{"compound": "Y₂GeBr₂", "space_group": "#164", "method": "r2SCAN+rVV10", "electron effective mass [electron masses]": 0.33}
{"compound": "Tl2MnF6", "space_group": "Fm-3m", "method": "r2SCAN+U", "electron effective mass [electron masses]": 4.70}
{"compound": "Na2HgGeS4", "space_group": "I-4", "method": "r2SCAN+rVV10", "electron effective mass [electron masses]": 0.33}
{"compound": "Na₂BiSnBr₈", "space_group": "#10", "method": "r2SCAN+rVV10", "electron effective mass [electron masses]": 2.70}
{"compound": "Rb₂NiIO₆", "space_group": "#12", "method": "r2SCAN", "electron effective mass [electron masses]": 8.40}
{"compound": "C₁₂H₈CuN₄O₂", "space_group": "#4", "method": "r2SCAN+rVV10", "electron effective mass [electron masses]": 6.20}
{"compound": "Ba₂SnIr₃O₁₂", "space_group": "#5", "method": "r2SCAN", "electron effective mass [electron masses]": 2.90}
{"compound": "C₃₄H₂₈N₄", "space_group": "#12", "method": "r2SCAN+rVV10", "electron effective mass [electron masses]": 14.00}
{"compound": "AgBi2VO6", "space_group": "R3", "method": "r2SCAN", "electron effective mass [electron masses]": 2.30}
{"compound": "C₃₀H₂₄N₁₀O₂", "space_group": "#2", "method": "r2SCAN+rVV10", "electron effective mass [electron masses]": 5.00}
{"compound": "K2InVBr6", "space_group": "P-1", "method": "r2SCAN+U+rVV10", "electron effective mass [electron masses]": 1.70}
{"compound": "KTlTeO₃", "space_group": "#147", "method": "r2SCAN", "electron effective mass [electron masses]": 0.94}
{"compound": "C₂₆H₃₁NO₃", "space_group": "#1", "method": "r2SCAN+rVV10", "electron effective mass [electron masses]": 4.90}
{"compound": "In₄ICl₃", "space_group": "#65", "method": "r2SCAN+rVV10", "electron effective mass [electron masses]": 0.33}
{"compound": "LiLaTh₂N₄", "space_group": "#63", "method": "r2SCAN", "electron effective mass [electron masses]": 0.80}
{"compound": "Tl₂Sc₂ZrSe₆", "space_group": "#12", "method": "r2SCAN+rVV10", "electron effective mass [electron masses]": 0.88}
{"compound": "AcPdI", "space_group": "#166", "method": "r2SCAN+rVV10", "electron effective mass [electron masses]": 1.00}
{"compound": "SnTe3O8", "space_group": "Ia-3", "method": "r2SCAN", "electron effective mass [electron masses]": 0.91}
{"compound": "LaO(NO₃) (lanthanum oxynitrate)", "space_group": "#59", "method": "r2SCAN", "electron effective mass [electron masses]": 6.10}
{"compound": "Na₈Ga₂O₇", "space_group": "#14", "method": "r2SCAN", "electron effective mass [electron masses]": 0.39}
{"compound": "Sc2CHF", "space_group": "P3m1", "method": "r2SCAN", "electron effective mass [electron masses]": 1.00}
{"compound": "RaSrPb2O6", "space_group": "Pmc21", "method": "r2SCAN", "electron effective mass [electron masses]": 0.60}
{"compound": "C2H8Cl2N4O2Zn", "space_group": "P-1", "method": "r2SCAN+rVV10", "electron effective mass [electron masses]": 0.68}
{"compound": "LiCeOSe", "space_group": "#129", "method": "r2SCAN", "electron effective mass [electron masses]": 4.30}
{"compound": "Sn₃S₄", "space_group": "#12", "method": "r2SCAN+rVV10", "electron effective mass [electron masses]": 0.20}
{"compound": "ScOI (scandium oxyiodide)", "space_group": "#12", "method": "r2SCAN+rVV10", "electron effective mass [electron masses]": 1.90}
{"compound": "BiMgCrO5", "space_group": "P21/c", "method": "r2SCAN+U", "electron effective mass [electron masses]": 7.30}
{"compound": "C₁₂H₉Cl₄NO₂", "space_group": "#2", "method": "r2SCAN+rVV10", "electron effective mass [electron masses]": 24.00}
{"compound": "C2H6OS", "space_group": "P21/c", "method": "r2SCAN+rVV10", "electron effective mass [electron masses]": 0.95}
{"compound": "CsPb₂CeCl₈", "space_group": "#10", "method": "r2SCAN+U", "electron effective mass [electron masses]": 18.00}
{"compound": "CaTm₂S₄", "space_group": "#62", "method": "r2SCAN", "electron effective mass [electron masses]": 0.47}
{"compound": "TiFeRhAl", "space_group": "#216", "method": "r2SCAN", "electron effective mass [electron masses]": 0.72}